DFT (r2SCAN) gives the (112) surface of NbZn2Al (P4/mmm) a surface energy per unit area of 2.05 J/m2.
DFT (r2SCAN) predicts that the (001) surface plane of scandium oxide Sc2O (I4_1/amd, #141) has a surface energy per unit area of 1.20 J/m2.
DFT (r2SCAN) gives the (110) surface of Zn2Si2Sb3P (C2) (remark: may be polar) a surface energy per unit area of 0.74 J/m2.
r²SCAN+rVV10 gives the (331) surface plane of Sc-Al compound Sc2Al3 (Fdd2, #43) a surface energy per unit area of 1.58 J/m2.
DFT (r2SCAN) gives Fe4GeAs3 (210) (Pm, #6) a surface energy per unit area of 1.07 J/m2.
r²SCAN+rVV10 predicts that the (001) surface plane of lanthanum tin selenide La5SnSe4 (I4/m, #87) has a surface energy per unit area of 0.71 J/m2.
r²SCAN+rVV10 predicts that the (010) surface plane of scandium iridium oxide Sc3IrO (Cmcm, #63) has a surface energy per unit area of 1.51 J/m2.
DFT (r2SCAN) gives the (231) surface of TaW4 (I4/m) a surface energy per unit area of 3.78 J/m2.
DFT (r2SCAN) predicts that the (120) surface plane of Hf-Ti-Ga compound Hf2Ti3Ga4 (P2_1/c, #14) has a surface energy per unit area of 2.09 J/m2.
DFT (r2SCAN) predicts that the (010) surface plane of Ta-W compound Ta3W13 (Amm2, #38) has a surface energy per unit area of 3.42 J/m2.
DFT (r2SCAN) predicts that the (01-11) surface plane of nickel zinc silicide Ni2ZnSi2 (P-3m1, #164) (spin-restricted) has a surface energy per unit area of 1.40 J/m2.
DFT (r2SCAN) gives CuSi2Sb3 (13-3) (Cc, #9) a surface energy per unit area of 0.61 J/m2.
When WC (P-6m2) is measured, the mean surface energy is 2.8 J/m². DFT (r2SCAN) gives hexagonal tungsten monocarbide (10-11) (P-6m2, #187) a surface energy per unit area of 4.05 J/m2.
r²SCAN+rVV10 gives TlGe3SbTe5 (001) (Cm, #8) a surface energy per unit area of 0.29 J/m2.
DFT (r2SCAN) predicts that the (310) surface of Re2Fe3Al4 (C2/m) has a surface energy per unit area of 2.06 J/m2.
DFT (r2SCAN) predicts that the (111) surface plane of Y-Hf-Ir compound YHf3Ir2 (Fd-3m, #227) has a surface energy per unit area of 1.43 J/m2.